First-principles data

ωB97M-V//ωB97X-D3(BJ) run on gaseous Te(OH)(OtBu), name: (tert-butoxo)(hydroxo)tellurium finished: Te 5p AO contribution to the excess-electron MO (optimized anion) = 90 %, O 2p AO contribution to the excess-electron MO (optimized anion) = 6 %, excess-electron orbital RMS radius (optimised anion) = 1.7 angstrom